DFT results

r2SCAN+rVV10 run on α-cristobalite SiO2(101) surface with 4.9 single silanol groups/nm², reaction O-H* + Si(OMe)4 → O-Si(OMe)3* + MeOH (first ligand exchange), cell area 1.63 nm² (remark: this method missed its lab check on barriers; a higher saddle may lie on the way) finished: activation energy from the adsorbed state = 1.10 eV, transition-state energy relative to the separated reactants = -0.03 eV, reverse barrier from the adsorbed products = 0.94 eV